With r²SCAN with HSE06 band edges, we obtain for largely disordered Sc3Tl on amorphous HfO2 (remark: a learned potential made the glass; doubtful) a p-type SBH of 4.537 eV.